{"formula": "Na4 O8 Sc3 V1", "sg": "R-3m, #166", "xc": "r2SCAN+U", "electron DOS effective mass [m0]": 4.5, "CB effective density of states at 300 K [cm⁻³]": 2.4e+20, "energy offset of the next same-spin conduction band [eV]": 0.92, "effective mass of holes [m0]": 7.4, "valence-band density-of-states effective mass [m0]": 14, "valence-band effective DOS at 300 K [cm⁻³]": 1.3e+21}
{"formula": "F6 Mg1 Pd1", "sg": "R-3, #148", "xc": "r2SCAN", "electron DOS effective mass [m0]": 16, "CB effective density of states at 300 K [cm⁻³]": 1.5e+21, "energy distance from the lowest conduction band to the next [eV]": 0.06, "effective mass of holes [m0]": 4.4, "valence-band density-of-states effective mass [m0]": 10, "valence-band effective DOS at 300 K [cm⁻³]": 8.1e+20}
{"formula": "Ba10 Cu1 O30 W5 Zn4", "sg": "C2/m, #12", "xc": "r2SCAN", "electron DOS effective mass [m0]": 6.3, "CB effective density of states at 300 K [cm⁻³]": 4e+20, "energy offset of the next same-spin conduction band [eV]": 1.66, "separation between E_c↑ and E_c↓ [eV]": 1.73, "effective mass of holes [m0]": 23, "valence-band density-of-states effective mass [m0]": 7.4}
{"formula": "potassium calcium bromide", "sg": "Cmcm, #63", "xc": "r2SCAN+rVV10", "electron DOS effective mass [m0]": 0.92, "CB effective density of states at 300 K [cm⁻³]": 2.2e+19, "energy distance from the lowest conduction band to the next [eV]": 0.11, "effective mass of holes [m0]": 2.3, "valence-band density-of-states effective mass [m0]": 2.2, "valence-band effective DOS at 300 K [cm⁻³]": 7.9e+19}